Calculated properties

transformation of TiF3(OSi(OH)3) into Si(OH)4 and TiF4 by reaction with HF under aqueous conditions, in pure water, 1 M undissociated molecules, continuum solvation only | r²SCAN-D4/SMD//B3LYP-D4 (remark: checked against only a few measurements; the continuum hydrates HF too weakly) | Gibbs energy of reaction at 25 °C -30.7 kJ/mol
reaction HCl + Ge(OH)(SiH3)3 → H2O + GeCl(SiH3)3 in aqueous solution, in pure water, 1 M undissociated molecules, continuum solvation only | PBE0-D3(BJ)/SMD//B3LYP-D4 (remark: checked against only a few measurements) | Gibbs energy of reaction at 25 °C -66.0 kJ/mol
reaction HCl + Al(OH)2(NH2)(H2O) → NH3 + AlCl(OH)2(H2O) in aqueous solution, in pure water, 1 M undissociated molecules, continuum solvation only | DLPNO-CCSD(T)/CBS//B3LYP-D4 plus ωB97M-V/SMD solvation (remark: checked against only a few measurements) | Gibbs energy of reaction at 25 °C -12.3 kJ/mol
reaction CH3C(O)OOH + SiF3(Ge(SiH3)3) → CH3COOH + SiF3(OGe(SiH3)3) in water, in pure water, 1 M undissociated molecules, continuum solvation only | ωB97M-V/SMD//B3LYP-D4 (remark: checked against only a few measurements) | Gibbs energy of reaction at 25 °C -445.1 kJ/mol | electronic energy of reaction -450.1 kJ/mol
the aqueous reaction H2O + Sn(OH)(CH3)2(OSn(OH)2(CH3)) → Sn(OH)2(CH3)2 + Sn(OH)3(CH3), undissociated molecules at 1 mol/L in pure water, no explicit solvent | PBE0-D3(BJ)/SMD//B3LYP-D4 (remark: checked against only a few measurements) | Gibbs energy of reaction at 25 °C -5.0 kJ/mol
aqueous reaction S(O)2(OH)(OOH) + H16OSi10 (SMILES O[Si]12[SiH2][SiH]3[SiH2][SiH]([SiH2][SiH]([SiH2]3)[SiH2]1)[SiH2]2) → H2SO4 + H16O2Si10 (SMILES O[Si]12O[SiH2][SiH]3[SiH2][SiH]([SiH2][SiH]([SiH2]3)[SiH2]1)[SiH2]2), in pure water, 1 M undissociated molecules, continuum solvation only | DLPNO-CCSD(T)/CBS//B3LYP-D4 plus ωB97M-V/SMD solvation (remark: checked against only a few measurements) | Gibbs energy of reaction at 25 °C -524.6 kJ/mol
the aqueous reaction Si(CH3)3(NHSiH3) + H2O2 → Si(CH3)3(OOH) + SiH3(NH2), undissociated molecules at 1 mol/L in pure water, no explicit solvent | ωB97M-V/C-PCM//B3LYP-D4 (remark: checked against only a few measurements) | Gibbs energy of reaction at 25 °C -30.5 kJ/mol
the aqueous reaction H2O2 + Sn(OH)(OSnOH) → Sn(OH)(OOH) + Sn(OH)2, undissociated molecules at 1 mol/L in pure water, no explicit solvent | r²SCAN-D4/SMD//B3LYP-D4 (remark: checked against only a few measurements) | Gibbs energy of reaction at 25 °C -7.8 kJ/mol
aqueous reaction between SiF3(SiH(SiH3)2) and H2O yielding SiF3(OH) plus SiH2(SiH3)2, in pure water, 1 M undissociated molecules, continuum solvation only | LC-ωPBE-D3(BJ)/SMD//B3LYP-D4 (remark: checked against only a few measurements) | Gibbs energy of reaction at 25 °C -97.7 kJ/mol
reaction H2O + Si(OH)2(CH2OH)(OSiH3) → Si(OH)3(CH2OH) + SiH3(OH) in aqueous solution, in pure water, 1 M undissociated molecules, continuum solvation only | ωB97M-V/SMD//B3LYP-D4 (remark: checked against only a few measurements) | Gibbs energy of reaction at 25 °C 6.1 kJ/mol | electronic energy of reaction 20.7 kJ/mol
reaction HCl + HfF3(NH2) → NH3 + HfF3Cl in aqueous solution, in pure water, 1 M undissociated molecules, continuum solvation only | PBE0-D3(BJ)/SMD//B3LYP-D4 (remark: checked against only a few measurements) | Gibbs energy of reaction at 25 °C -86.6 kJ/mol
the aqueous reaction Si(NH2)3(OSiF3) + H3PO4 → Si(OH)(NH2)3 + SiF3(OP(O)(OH)2), undissociated molecules at 1 mol/L in pure water, no explicit solvent | DLPNO-CCSD(T)/CBS//B3LYP-D4 plus ωB97M-V/SMD solvation (remark: checked against only a few measurements) | Gibbs energy of reaction at 25 °C 33.1 kJ/mol